Simulation summary

compound; system; functional; remark; C_Q(¹⁷O) [MHz]
amorphous InGaZnO4 of low density (4.75 g/cm³); "O atom (bonded to 1 In, 1 Ga and 1 Zn; 2.90 Å from the defect) at an O vacancy (charge 0; the missing O was bonded to 1 In and 2 Ga; nearest metals Ga at 1.5 Å, In at 1.9 Å, Ga at 2.7 Å, Zn at 3.2 Å and Zn at 3.3 Å)"; HSE06 on r²SCAN geometries; "such values missed their lab check; a learned potential made the glass"; 5.56